Simulation summary

The C_O–Ca_Al center in α-aluminum(III) oxide (R3̄c) (charge 0, spin 1/2, about C1 symmetry, nucleus: Al with 5 O at 1.85 to 1.99 Å and 1 C at 2.14 Å, 2.14 Å from the atom with the most spin) was studied in DD-PBE0 on HSE06 geometries (remark: this charge is never the stable one; the isotropic part lacks core polarization), where its ²⁷Al Fermi contact coupling A_iso equals 63.9 MHz and its ²⁷Al anisotropic hyperfine constant b (A∥ = a + 2b) equals 7.95 MHz.